Simulation summary

Formula & Method & Boundary energy [J/m²] & Work of separation [J/m²] & Segregation energy of the least bound solute [eV] & Boundary expansion [Å] \\
\hline
Σ11(113) grain boundary in silver with segregated yttrium & VASP (PBEsol) & 0.198 & 2.11 & -0.136 & 0.692 \\